rev-vdW-DF2 gives trigonal Sn2In2STe4 (P-3m1, #164) an average DOS within approximately ±0.2 eV of the Fermi level of 0.203 states/eV per atom.
DFT-LDA predicts that tetragonal Cu2HgPbS4 (I-42m, #121) has an average DOS within approximately ±0.2 eV of the Fermi level of 0.290 states/eV per atom.
r²SCAN+SOC predicts that monoclinic Ga3AlBi3As (Pm, #6) (using the Ga3AlSb3As cell parameters) has an average DOS within approximately ±0.2 eV of the Fermi level of 0.056 states/eV per atom.
r2SCAN meta-GGA predicts that monoclinic TaTi3CN (Cm, #8) has an average DOS within approximately ±0.2 eV of the Fermi level of 0.708 states/eV per atom, a direction-averaged Drude plasma frequency of 3.574 eV and an orientation-averaged ρλ product of 12.43 10⁻¹⁶ Ω m².
DFT-LDA predicts that A15 Cr3Pt (Pm-3n) has an average DOS within approximately ±0.2 eV of the Fermi level of 1.436 states/eV per atom.
LDA+SOC predicts that tetragonal Zr2NbAu (P4/mmm, #123) has an average DOS within approximately ±0.2 eV of the Fermi level of 1.038 states/eV per atom and an average electron speed at the Fermi level of 3.500 10⁵ m/s.
SG4 predicts that tetragonal NbSiAs (P4/nmm, #129) ((110)-plane biaxial strain: -3%) has an average DOS within approximately ±0.2 eV of the Fermi level of 0.186 states/eV per atom, a total energy per atom referenced to zero strain of 42.23 meV per atom and an average in-plane stress (σ_xx + σ_yy)/2 (tensile > 0) of -14.98 GPa.
DFT (PBEsol) predicts that In2CO (I-42d) has an average DOS within approximately ±0.2 eV of the Fermi level of 0.122 states/eV per atom, a polycrystalline shear modulus in the Voigt-Reuss-Hill approximation of 40.28 GPa, an aggregate Young's modulus Y (VRH) of 108.1 GPa, an elastic stiffness constant C11 of 131.6 GPa, an elastic stiffness constant C12 of 102.8 GPa and an elastic stiffness constant C13 of 97.70 GPa.